[DFT-r2SCAN] zinc-blende indium phosphide, N_P–H_i pair (remark: at or just beyond a band edge in HSE06): (0/-1) level relative to the valence band maximum = 1.14 eV
[DFT-HSE06] B4 zinc oxide, Si_Zn–Si_Zn pair (remark: Si_Zn–Si_Zn(+4) may not be converged; at or just beyond a band edge in HSE06): (+4/+2) level relative to the valence band maximum = 2.54 eV, (+4/+2) level's depth below the conduction band minimum = -0.01 eV